DFT results

Q: What does HSE06 ΔSCF on r²SCAN+rVV10 geometries give for an N atom (in C4H12N2Sn; bonded to 2 C and Sn; accepting an H bond from O) of the adsorbed product of the step O-H* + O-Sn(NMe2)3* → (O)2Sn(NMe2)2* + HNMe2 (earlier: Sn(NMe2)4 binds at O-H and loses NMe2 as HNMe2) on hydroxylated rutile SnO2(110), with 4.7 terminal OH and 4.7 bridging OH per nm² (coverage 0.78 per nm²) (remark: not checked against measurements; the product may have lower forms)?
A: The ΔEB(N 1s) vs. gas-phase Sn[N(CH3)2]4 (N bonded to 2 C and Sn) is 0.88 eV.

Task: estimate the PBEsol ΔSCF on r²SCAN+rVV10 geometries result for an N atom (bonded to O and Si of the surface) of adsorbed atomic N on SiO2 (amorphous, Si-CH3 coverage 4.1 nm⁻²) (adsorbed at a surface density of 0.69 × 10¹⁴ per cm²) (remark: not checked against measurements; one small patch, and a learned potential made the glass; at best metastable, as a reacted form is lower; a bond of the surface opens; less sure, as electrons probably drifted into a level that the hole pulls down; about the mean of a spin-split line).
Answer: nitrogen 1s core-electron binding energy shift (ΔCEBE) from N bonded to 3 H in gaseous NH3 -1.18 eV

Q: What does r²SCAN ΔSCF on r²SCAN+rVV10 geometries give for an N atom (in C6H18N3Si; bonded to 2 C and Si) of reacted SiH(NMe2)3 (split into C6H18N3Si (on Pd) and H (on Pd)) on bare Pd(111) surface (adsorbed at a surface density of 0.95 × 10¹⁴ per cm²) (remark: not checked against measurements; other products may be lower)?
A: The ΔBE(N 1s) vs. N bonded to 2 C and Si in SiH(NMe2)3(g) (adsorbate-free surface work function added) is -0.22 eV, the initial-state part of the N 1s shift (relative to N bonded to 2 C and Si in gaseous SiH(NMe2)3, after adding the adsorbate-free surface's work function) is 1.69 eV and the final-state (screening) part of the N 1s shift (relative to N bonded to 2 C and Si in gaseous SiH(NMe2)3, after adding the adsorbate-free surface's work function) is -1.91 eV.

Task: estimate the PBEsol ΔSCF on r²SCAN+rVV10 geometries result for an N atom (bonded to 2 H and C, and to Ti of the surface) of intact adsorbed MeNH2 on clean TiN(100) (adsorbed at a surface density of 0.86 × 10¹⁴ per cm²) (remark: not checked against measurements).
Answer: core-level N 1s binding-energy shift (relative to N bonded to 2 H and C in gaseous MeNH2, after adding the adsorbate-free surface's work function) -1.42 eV

Q: What does HSE06 ΔSCF on r²SCAN+rVV10 geometries give for an N atom (in C3H9NOZr; bonded to 2 C and Zr) of the adsorbed product of the step (O)2Zr(NEtMe)2* + H2O → (O)2Zr(NEtMe)(OH)* + HNEtMe (earlier: Zr(NEtMe)4 binds at O-H and loses NEtMe as HNEtMe, then the grafted group loses NEtMe as HNEtMe to another O-H) on hydroxylated monoclinic ZrO2(-111), with 4.5 bridging OH per nm² (coverage 0.75 per nm²) (remark: not checked against measurements; the product may have lower forms)?
A: The ΔEB(N 1s) relative to N bound to 2 C and Zr in TEMAZr vapor is -0.45 eV.

Q: What does r²SCAN ΔSCF on r²SCAN+rVV10 geometries give for an N atom (in C6H18N3Zr; bonded to 2 C and Zr; accepting an H bond from O; one of 3 alike) of the adsorbed product of the step O-H* + Zr(NMe2)4 → O-Zr(NMe2)3* + HNMe2 on hydroxyl-terminated hexagonal La2O3(0001) with a surface OH density of 10.0 nm⁻² (adsorbed at a surface density of 0.83 × 10¹⁴ per cm²) (remark: not checked against measurements; one of several forms of this termination; the surface is metastable, as it has a lower form; the product may have lower forms; a little less sure, as it converged slowly)?
A: The N 1s binding energy shift with respect to N bound to 2 C and one Zr in gas-phase TDMAZr is -1.91 eV and the final-state (screening) part of the N 1s shift relative to N bonded to 2 C and Zr in gaseous Zr(NMe2)4 is -0.84 eV.

Q: What does r²SCAN ΔSCF on r²SCAN+rVV10 geometries give for an N atom (in a molecule with no bond to the surface; bonded to 2 C and W; one of 2 alike) of intact adsorbed W(NtBu)2(NMe2)2 on β-Si3N4 (0001) with surface densities of 6.0 nm⁻² for NH2 and 6.0 nm⁻² for NH (adsorbed at a surface density of 0.67 × 10¹⁴ per cm²) (remark: not checked against measurements)?
A: The core-level nitrogen 1s binding-energy shift relative to N bonded to 2 C and W in gaseous W(NtBu)2(NMe2)2 is -0.73 eV, the initial-state part of the N 1s shift (relative to N bonded to 2 C and W in gaseous W(NtBu)2(NMe2)2) is 0.04 eV and the final-state (screening) part of the N 1s shift (relative to N bonded to 2 C and W in gaseous W(NtBu)2(NMe2)2) is -0.77 eV.

Q: What does r²SCAN ΔSCF on r²SCAN+rVV10 geometries give for an N atom (in C2H6N; bonded to 2 C, and to Ga of the surface) of the adsorbed product of the step Ta(NMe2)5 → Ta(NMe2)4* + NMe2* on bare a-InGaZnO4 (adsorbed at a surface density of 0.86 × 10¹⁴ per cm²) (remark: not checked against measurements; one small patch, and a learned potential made the glass; the product may have lower forms)?
A: The core-level N 1s binding-energy shift relative to N bonded to 2 C and Ta in gaseous Ta(NMe2)5, a mean over 5 such atoms is 1.08 eV, the ground-state (initial-state) contribution to the N 1s binding-energy shift relative to N bonded to 2 C and Ta in gaseous Ta(NMe2)5, averaged over 5 such atoms is 1.90 eV and the ΔEFS(N 1s) relative to N bonded to 2 C and Ta in gaseous Ta(NMe2)5, mean over 5 such atoms is -0.82 eV.

Task: estimate the r²SCAN ΔSCF result for the Sn_{Ga}–Sc_{Ga} center in wurtzite GaN (charge +1, atom: N with 2 Ga at 1.95 to 1.96 Å, 1 Sn at 2.03 Å and 1 Sc at 2.10 Å, 2.0 Å from the defect) (remark: such values missed their lab check).
Answer: ΔEB(N 1s) relative to the perfect crystal 0.44 eV, initial-state component of the nitrogen 1s XPS chemical shift, referenced to the defect-free host 0.46 eV and screening contribution to the N 1s binding-energy shift with respect to the pristine crystal -0.02 eV

Task: estimate the PBEsol ΔSCF on HSE06 geometries result for an N atom (bonded to 1 N at 1.52 Å, 2 Si at 1.90 to 1.92 Å and 1 Ga at 2.14 Å; 0.0 Å from the defect's centre; 1.4 Å into the amorphous Si3N4 from the interface at the Ga face (0001) of GaN) at an N dangling bond (backed by two Si and one Ga) (charge +1; 1.4 Å into the amorphous Si3N4 from the interface at the Ga face (0001) of GaN) in a stack of Si3N4 on the polar faces of GaN (remark: atoms' shifts narrowly missed their lab check; one small model of the interface).
Answer: N 1s BE shift vs. the same atom without the defect 1.77 eV, initial-state contribution to the N 1s core-level shift relative to the same atom without the defect 2.28 eV and N 1s ΔBE, final-state part (with defect minus without, same atom) -0.51 eV

Task: estimate the HSE06 ΔSCF on r²SCAN+rVV10 geometries result for an N atom (in C2H6N; bonded to 2 C, and to Ge of the surface) of the adsorbed product of the step Hf(NMe2)3* → Hf(NMe2)2* + NMe2* (earlier: Hf(NMe2)4 dissociates at its bond to NMe2) on bare Ge(100), with buckled dimers (p(2×2)) (coverage 0.78 per nm²) (remark: not checked against measurements; the product may have lower forms).
Answer: N 1s binding energy shift relative to N bonded to 2 C and one Hf in gas-phase TDMAH -0.31 eV

Task: estimate the r²SCAN ΔSCF on HSE06 geometries result for an N atom (bonded to 2 Al at 1.76 to 1.83 Å and 1 Ga at 1.89 Å; 2.8 Å from the defect's centre; 1.2 Å into the Al0.25Ga0.75N from the interface at the N face (000-1) of Al0.25Ga0.75N) at an N vacancy (charge +3; 3.3 Å into the Al0.25Ga0.75N from the interface at the N face (000-1) of Al0.25Ga0.75N) in a stack of slab of Al0.25Ga0.75N with Si3N4-covered polar faces (remark: atoms' shifts narrowly missed their lab check; one small model of the interface; not converged with the cell's size).
Answer: N 1s CLS vs. the mean BE in the defect-free Al0.25Ga0.75N interior -0.13 eV

Task: estimate the PBEsol ΔSCF on r²SCAN geometries result for the N_{C}–Al_{Si} center in 4H-CSi (space group P63mc) (4H polytype, charge 0, on the Si site with 4 C at 1.88 to 1.89 Å and the C site with 4 Si at 1.88 to 1.90 Å, atom: N with 3 Si at 1.86 to 1.87 Å and 1 Al at 2.00 Å, part of the defect) (remark: such values missed their lab check).
Answer: N 1s core-level binding energy shift relative to substitutional N on the C site in charge state +1 -0.81 eV

Task: estimate the HSE06 ΔSCF on r²SCAN+rVV10 geometries result for an N atom (in C10H31N5Ta; bonded to H, 2 C and Ta; donating an H bond to O) of reacted Ta(NMe2)5 (turned into C10H31N5Ta (with H from the slab, on Hf and O)) on hydroxylated monoclinic HfO2(-111) surface (2.3 terminal OH/nm², 2.3 bridging OH/nm²) (adsorbed at a surface density of 0.76 × 10¹⁴ per cm²) (remark: not checked against measurements; other products may be lower).
Answer: core-level N 1s binding-energy shift relative to N bonded to 2 C and Ta in gaseous Ta(NMe2)5, a mean over 5 such atoms 1.74 eV

Q: What does PBEsol ΔSCF on r²SCAN+rVV10 geometries give for an N atom (in C2H6N; bonded to 2 C, and to 2 Cu of the surface) of the adsorbed product of the step Ti(NMe2)4 → Ti(NMe2)3* + NMe2* on bare Cu(100) surface (adsorbed at a surface density of 0.99 × 10¹⁴ per cm²) (remark: not checked against measurements; the product may have lower forms)?
A: The N 1s BE shift vs. N bonded to 2 C and Ti in Ti(NMe2)4(g) (adsorbate-free surface WF added) is -0.30 eV.

Q: What does PBEsol ΔSCF on r²SCAN geometries give for the C_{B}–Al_{B} center in h-BN (space group P63/mmc) (at the measured lattice, charge +1, atom: N with 1 C at 1.33 Å, 1 B at 1.46 Å and 1 Al at 1.80 Å, 1.3 Å from the defect) (remark: such values missed their lab check)?
A: The ΔEB(N 1s) relative to the perfect crystal is 1.32 eV.

Q: What does PBEsol ΔSCF on HSE06 geometries give for an N atom (bonded to 1 H at 1.01 Å and 2 Si at 1.69 to 1.73 Å; 3.2 Å from the defect's centre; 5.0 Å into the amorphous Si3N4 from the other interface) at an N vacancy (charge 0; spin moment 1 μB; 4.2 Å into the amorphous Si3N4 from the interface) in a stack of Si3N4 layer on the (111) surface of silicon (remark: atoms' shifts narrowly missed their lab check; one small model of the interface; the mean of any spin-split line; atoms move off their sites)?
A: The N 1s core-level shift with respect to the mean binding energy in the interior of a-Si3N4 without the defect is 0.01 eV.

Task: estimate the r²SCAN ΔSCF on HSE06 geometries result for an N atom (bonded to 3 Si at 1.74 to 1.87 Å; 2.6 Å from the defect's centre; 1.9 Å into the amorphous Si4O5N2 from the interface) at a Si dangling bond (backed by three Si, a centre of the Pb family) with added OH (charge 0; 0.7 Å into the Si from the interface) in a stack of Si4O5N2 layer on the (001) surface of silicon (remark: atoms' shifts narrowly missed their lab check; one small model of the interface).
Answer: N 1s core-level shift with respect to the mean binding energy in the interior of a-Si4O5N2 without the defect 0.16 eV

Task: estimate the r²SCAN ΔSCF on r²SCAN+rVV10 geometries result for an N atom (in a molecule with no bond to the surface; bonded to 2 C and Si; accepting an H bond from O) of intact adsorbed SiMe3(NMe2) on hydroxylated α-Al2O3(0001), with 15.3 bridging OH per nm² (coverage 0.73 per nm²) (remark: not checked against measurements).
Answer: N 1s core-level shift relative to N bonded to 2 C and one Si in gas-phase SiMe3(NMe2) -0.51 eV, initial-state contribution to ΔEB(N 1s), referenced to the N site with one Si and 2 C neighbors in (CH3)3SiN(CH3)2(g) 0.37 eV and final-state contribution to the N 1s core-level shift relative to N bonded to 2 C and Si in gas-phase SiMe3(NMe2) -0.88 eV

Q: What does HSE06 ΔSCF on r²SCAN+rVV10 geometries give for an N atom (bonded to H, C and N; donating an H bond to O) of intact adsorbed 1,2,4-triazole on hydroxylated anatase TiO2(001) at a terminal OH coverage of 4.7 nm⁻² (adsorbed at a surface density of 0.78 × 10¹⁴ per cm²) (remark: not checked against measurements; the real surface's full reconstruction is left out)?
A: The core-level N 1s binding-energy shift (relative to N bonded to H, C and N in gaseous triazole) is -0.70 eV.

Task: estimate the PBEsol ΔSCF on r²SCAN+rVV10 geometries result for an N atom (bonded to 2 C and Hf) of intact adsorbed Hf(NEtMe)4 on distorted cubic TaN(100) without adsorbates (adsorbed at a surface density of 0.65 × 10¹⁴ per cm²) (remark: not checked against measurements; the thin slab distorts; the surface is metastable, as it has a lower form; the slab is probably too thin, so it may be 0.4 eV off; the hole is probably overscreened in this small cell; a charge-transfer final state, so the main line may lie higher).
Answer: core-level N 1s binding-energy shift (relative to N bonded to 2 C and Hf in gaseous Hf(NEtMe)4, after adding the adsorbate-free surface's work function) -0.31 eV

Q: What does r²SCAN ΔSCF on HSE06 geometries give for an N atom (bonded to 3 Ga at 1.85 to 1.86 Å; 0.0 Å from the defect's centre; 1.1 Å into the GaN from the interface at the N face (000-1) of GaN) at an N dangling bond (backed by three Ga) (charge -1; 1.1 Å into the GaN from the interface at the N face (000-1) of GaN) in a stack of Al2SiO5/GaN(0001) (remark: atoms' shifts narrowly missed their lab check; one small model of the interface)?
A: The N 1s BE shift vs. the same atom without the defect is -2.60 eV.

Q: What does PBEsol ΔSCF on r²SCAN+rVV10 geometries give for an N atom (in C2H6N; bonded to 2 C, and to 2 W of the surface) of the adsorbed product of the step Hf(NMe2)4 → Hf(NMe2)3* + NMe2* on p(2×1)-O/W(110) (0.5 ML, threefold hollow) (adsorbed at a surface density of 0.88 × 10¹⁴ per cm²) (remark: not checked against measurements; the product may have lower forms)?
A: The BE(N 1s) + Φ(adsorbate-free surface) − BE(N 1s, N bonded to 2 C and Hf in Hf(NMe2)4 gas) is 0.73 eV.

Q: What does PBEsol ΔSCF on r²SCAN+rVV10 geometries give for an N atom (bonded to 2 C, and to In of the surface) of intact adsorbed pyridine on clean InP(110) (adsorbed at a surface density of 0.68 × 10¹⁴ per cm²) (remark: not checked against measurements; less sure, as electrons probably drifted into a level that the hole pulls down)?
A: The N 1s core-level shift vs. N bonded to 2 C in gas-phase pyridine is -0.01 eV.